{"compound": "extra O atom at an interstitial site near the amorphous La2O3/amorphous SiO2 interface", "system": "in amorphous La2O3, 4.4 Å from interface 1, coordinated by 2 La and 1 Si in charge state +2 and by 2 La and 1 Si in charge state -2", "method": "TASK", "remark": "one site in one model; includes a wider rearrangement of the stack; the defect moves or rebonds away from this site; its depth differs with its charge; the same calculation in HSE06 missed its lab check", "transition level above valence band of amorphous La2O3 (0/-2) [eV]": 0.95}
{"compound": "amorphous HfO2 with 6.7 F atoms/nm²", "system": "surface Hf atom (bonded to 4 O and 2 F, and to O of the adsorbate; 3.3 Å below the adsorbate-free surface's top heavy atom) beside intact adsorbed H2O2, areal coverage of 0.84 per square nanometer", "method": "HSE06 ΔSCF on r²SCAN+rVV10 geometries", "remark": "its lab check passed, but had no case like this; one small patch, and a learned potential made the glass; the surface is metastable, as it has a lower form; a bond of the surface opens; less sure for a transition metal in a compound", "core-level Hf 4f7/2 binding-energy shift (relative to the substrate's own line) [eV]": 0.86}
{"compound": "amorphous In2O3 (a-In2O3)", "system": "O atom (bonded to 4 In; 3.93 Å from the defect) at interstitial H (charge -1; as a hydroxyl; nearest metals In at 2.5 Å, In at 2.6 Å, In at 2.7 Å, In at 2.8 Å and In at 2.9 Å)", "method": "LAK on r²SCAN geometries", "remark": "such values missed their lab check; a learned potential made the glass; it may ionize in a larger cell; metals trap two of the electrons, and in HSE06 such forms are almost never as stable as charge +1; includes a lasting rearrangement of the glass", "quadrupole coupling C_Q of ¹⁷O [MHz]": 1.44}
{"compound": "CH3OH* → CH2OH* + H* on Mo(321) already carrying 10.8 × 10¹⁴ F adatoms/cm²", "system": "in-plane cell area 1.11 nm²", "method": "optB88-vdW//rev-vdW-DF2", "remark": "the same calculation in rev-vdW-DF2 missed its lab check on clean surfaces' barriers", "activation barrier from the adsorbed reactant [eV]": 1.20, "reverse activation barrier from the separately adsorbed products [eV]": 0.50, "energy of the transition state relative to the gas-phase reactant [eV]": 0.49, "energy of the transition state less that on the clean surface, both relative to the gas [eV]": 0.79}
{"compound": "amorphous multicomponent oxide with In, Ga and Zn cations in a mole ratio of 1:3:6", "system": "O atom (bonded to 4 Zn; 3.64 Å from the defect) at an O vacancy holding two H (charge +2; as one H on metal and a hydroxyl; the missing O was bonded to 2 Ga and 1 Zn; nearest metals Ga at 1.8 Å, Ga at 1.9 Å, Zn at 2.6 Å, Zn at 3.2 Å and Ga at 3.4 Å)", "method": "r²SCAN", "remark": "such values missed their lab check; a learned potential made the glass", "quadrupole coupling C_Q of ¹⁷O [MHz]": 2.00, "field-gradient asymmetry η": 0.60}
{"compound": "the aqueous cleavage of the Si-O bond of Si(OH)2-O in the ring Si(OH)2O(SiH2O)4 (a cluster model of SiO2) by two HF", "system": "3 further explicit waters, etchant at 1 mol/L, its parts already together, associative path", "method": "ωB97M-V/SMD//B3LYP-D4", "remark": "this method missed its lab check; the change with temperature is unreliable", "Gibbs energy barrier at 80 °C (largest rise from the reactants or any minimum reached first) [kJ/mol]": 62.0, "log10 of the Eyring rate per bond in s⁻¹ (80 °C, 1 mol/L of preassociated etchant)": 3.7}
{"compound": "ZrHfO4", "space_group": "Pc", "system": "chromium dopant on a hafnium site (Cr_Hf), polar orthorhombic phase, Hf and Zr in alternate (001) planes, charge -2, spin 2, about C1 symmetry, nucleus: O with 1 Hf at 2.04 Å and 2 Zr at 2.04 to 2.14 Å, 2.66 Å from the atom with the most spin", "method": "r²SCAN on HSE06 geometries", "quadrupole coupling eQVzz/h of ¹⁷O [MHz]": 0.87, "net spin on the atom (in its Voronoi cell) [electrons]": 0.027}
{"compound": "H-covered Ge(110) with one adatom bound to each topmost Ge", "system": "etch step (*Ge)(*GeH)2Ge• + CH3Cl(g) → (*Ge)(*GeH)2GeCl + CH3(g) (the dangling bond taking Cl from CH3Cl), simulation cell of 1.36 nm²", "method": "transition-state theory on RPBE//r²SCAN+rVV10", "remark": "r2SCAN+rVV10 missed its lab check on barriers; semilocal DFT tends to lower or remove radicals' barriers", "log10 of the rate of crossing the barrier in s⁻¹ (from the gas at 1 Torr, per free site, 25 °C)": -7.6, "log10 of the rate of crossing the barrier in s⁻¹ (from the gas at 1 Torr, per free site, 250 °C)": -2.7, "log10 of the rate of crossing the barrier in s⁻¹ (from the gas at 1 Torr, per free site, 600 °C)": 0.1}
{"compound": "hydroxylated rutile SnO2(110) with 4.7 terminal OH and 4.7 μ-OH per nm²", "system": "reaction O-H* + Sn(OMe)4 → O-Sn(OMe)3* + MeOH (first ligand exchange), A = 1.29 nm² per surface cell", "method": "HSE06-D3(BJ)//r²SCAN+rVV10", "remark": "r2SCAN+rVV10 missed its lab check on barriers; a barrierless path may exist; a lower path may exist; other bonds change too; sensitive to the slab's thickness", "activation barrier (from the adsorbed state) [eV]": 0.52, "transition-state energy (relative to the separated reactants) [eV]": -1.44, "reverse barrier (from the adsorbed products) [eV]": 0.02, "overall barrier (largest rise from any state to a later one, desorption included) [eV]": 1.09}
{"compound": "reaction Co(EtCp)2(g) + 2 SiCl4(g) + 9 H2(g) → CoSi2(s) + 7 C2H4(g) + 8 HCl(g)", "method": "rev-vdW-DF2", "remark": "this method missed its lab check, putting depositions too far uphill", "electronic reaction energy [eV]": 6.46, "reaction free energy with each gas at 1 bar (200 °C) [eV]": 3.75, "reaction free energy with each gas at 1 bar (300 °C) [eV]": 3.08, "reaction free energy with each gas at 1 bar (400 °C) [eV]": 2.44}
{"compound": "Si(001)-(2×1):H surface (termination intact outside the sites involved)", "system": "band of the Ge-H stretch of GeH bonded to three Si (one mode per cell) at the reacting site after the step H2O(g) → OH* + H* (at the two atoms of one dimer (bare Si and bare Ge)), in-plane cell area of 2.4 nm²", "method": "rev-vdW-DF2", "remark": "not checked against measurements; the product may have lower forms", "infrared intensity (per cell, field normal to the surface) [km/mol]": 23}
{"compound": "rutile GeO2", "space_group": "P42/mnm", "system": "Al on Ge's site next to Si on Ge's site, charge 0, spin 1/2, about Cs symmetry, nucleus: O with 1 Si at 1.78 Å and 2 Ge at 1.90 to 1.95 Å, 2.54 Å from the atom with the most spin, mean of 2 alike", "method": "r²SCAN on HSE06 geometries", "quadrupole coupling eQVzz/h of ¹⁷O [MHz]": 6.59, "net spin on the atom (in its Voronoi cell) [electrons]": 0.040}
{"compound": "extra H atom at an interstitial site near the amorphous HfO2/amorphous InGaZn4O7 interface", "system": "z = 5.8 Å into a-HfO2 (z = 0 at interface 2), nearest bonded atoms 1 O at q = +1 and 2 Hf at q = -1, εF = ε_VBM of a-InGaZn4O7, μ set by molecular H2", "method": "HISS", "remark": "one site in one model; its depth differs with its charge; not checked against measurements", "formation energy (charge -1) [eV]": 5.14}
{"compound": "amorphous indium-zinc oxide (1:2 In:Zn)", "system": "hydroxyl's O at interstitial H (charge -1; with two electrons trapped on metals)", "method": "LAK ΔSCF on r²SCAN geometries", "remark": "a learned potential made the glass; most sites may ionize in a larger cell; most sites include a lasting rearrangement of the glass; most sites are probably less stable than at charge +1", "scatter (1σ) of the core-level O 1s binding-energy shift (over 29 sites) [eV]": 0.44}
{"compound": "monoclinic ZrO2", "system": "interstitial zirconium (Zr_i), overall spin moment 0 μB when the defect charge is +2, 1 μB when it is +1", "method": "r²SCAN", "remark": "a lower electronic state was found; the host also self-traps holes; such values missed their lab check", "emission width at 0 K (hole capture at charge +1) [eV]": 0.45}
{"compound": "bare MgO(100)", "system": "reaction Mg(OiPr)* + iPrOH(g) → Mg(OiPr)2* + H* (on O) at a top Mg atom (originally bonded to 5 O), 1.41 nm² cell", "method": "ωB97M-V//r²SCAN+rVV10", "remark": "not checked against measurements; a state may be metastable", "reaction energy of the ligand's uptake [eV]": -1.65}
{"compound": "monoclinic Ga2O3", "system": "phosphorus dopant on an oxygen site (P_O), on the O site with 4 Ga neighbours at a mean 2.01 Å, and after taking an electron on the O site with 3 Ga neighbours at a mean 1.87 Å, net spin 0 μB at charge +7 and 1 μB at charge +6", "method": "r²SCAN", "remark": "it has rearranged away from the named sites; the same atoms are lower as another defect; one charge is never the lowest (negative U); an unsure charge correction; from an extrapolated curve; such values missed their lab check", "relaxation energy (charge +6, from the geometry of charge +7) [eV]": 2.56}
{"compound": "Al4Sb3As", "space_group": "P-43m", "system": "F on Sb's site, an ordered alloy", "method": "DD-RSH-CAM", "remark": "spin-orbit coupling matters here, and is left out; a charge may not be stable", "transition level above valence band (0/-2) [eV]": 1.34, "transition level below conduction band (0/-2) [eV]": 0.14}
{"compound": "reaction Ru(C6H6)(chd)(g) + 31/3 O3(g) → Ru(s) + 12 CO2(g) + 7 H2O(g)", "system": "chd: 1,3-cyclohexadiene", "method": "ωB97M(2) with measured sublimation enthalpies", "remark": "the same calculation in ωB97M-V missed its lab check", "reaction enthalpy at 298 K [eV]": -86.66}
{"compound": "(111) face of bare rhodium", "system": "ordered monolayer of the phosphonic acid C6H7O3P (R-PO(OH)2 → RPO3* + H2, R = phenyl), 4.02 molecules/nm², 2 per cell", "method": "optB88-vdW on rev-vdW-DF2 geometries", "remark": "not checked against measurements", "reaction energy per molecule (from the uncoated surface and the gas, negative if favourable) [eV]": -1.42}
{"compound": "amorphous In-Ga-Zn oxide (In:Ga:Zn = 1:3:2)", "system": "Zn atom (bonded to 4 O; 3.41 Å from the defect) at interstitial H (charge -1; as H on metal; nearest metals In at 1.9 Å, Ga at 1.9 Å, Zn at 2.0 Å, Ga at 3.1 Å and Ga at 3.3 Å)", "method": "r²SCAN", "remark": "not checked against measurements; a learned potential made the glass; usually not the lowest form at this charge; without the cell's charged background, about 0.2 eV higher per unit of positive charge; with the core hole its sign may differ", "initial-state Zn 1s binding-energy shift (relative to its element's mean in the defect-free film) [eV]": -0.21, "initial-state Zn 1s binding-energy shift (relative to the same atom without the defect) [eV]": 0.02}
{"compound": "one Ir interstitial in porous carbon-doped oxide (SiCOH) with a methyl-to-Si ratio of 2/3", "system": "q = +1, ensemble mean over amorphous models, lowest-energy site in each", "method": "r²SCAN", "remark": "the glass is a bond-switching model", "Bader charge of Ir [e]": 0.09, "net spin moment [μB]": 0.0}
{"compound": "self-trapped holes (a peroxide at charge +2) in amorphous Ga-Zn oxide (Ga:Zn = 2:1)", "system": "average taken over sites lying at the VB edge EV", "method": "HSE06 (relaxed in HSE06)", "remark": "a learned potential made the glass; not checked against measurements, and a related check on crystals missed", "effective correlation energy U [eV]": -0.58}
{"compound": "amorphous indium-gallium oxide (1:5 In:Ga)", "system": "O atom (bonded to 3 Ga at 1.81 to 2.01 Å), quenched sample no. 8, free of defects", "method": "r²SCAN", "remark": "such values missed their lab check; a learned potential made the glass", "quadrupole coupling C_Q of ¹⁷O [MHz]": 5.18, "field-gradient asymmetry η": 0.33}